Simulation summary

YCoSi$_3$ [I4mm, tetragonal] | DFT (r2SCAN) | unscreened plasma energy of the conduction electrons: 4.08 eV | lowest principal unscreened plasma frequency: 3.60 eV | lowest plasmon energy: 17.65 eV | total solar absorptance of an opaque surface: 43 % | VLT (10 nm film): 17 % | hyperbolic bandwidth: 0.00 eV
Y$_3$RhIr$_2$Sn$_3$ [P$\bar{6}$2m, hexagonal] | DFT (r2SCAN) | unscreened plasma energy of the conduction electrons: 3.56 eV | lowest principal unscreened plasma frequency: 2.81 eV | lowest plasmon energy: 14.90 eV | total solar absorptance of an opaque surface: 50 % | VLT (10 nm film): 25 % | hyperbolic bandwidth: 0.00 eV
CaCrRuP$_2$ [I$\bar{4}$m2, tetragonal] | DFT (r2SCAN) | unscreened plasma energy of the conduction electrons: 3.51 eV | lowest plasmon energy: 19.42 eV | total solar absorptance of an opaque surface: 53 % | VLT (10 nm film): 30 % | hyperbolic bandwidth: 0.00 eV | average interband dielectric loss factor ε″ over the 800–2500 nm band: 18
TiNbAl [Pnma, orthorhombic] | DFT (r2SCAN) | unscreened plasma energy of the conduction electrons: 2.39 eV | lowest principal unscreened plasma frequency: 2.14 eV | lowest plasmon energy: 18.26 eV | total solar absorptance of an opaque surface: 41 % | VLT (10 nm film): 17 % | hyperbolic bandwidth: 0.00 eV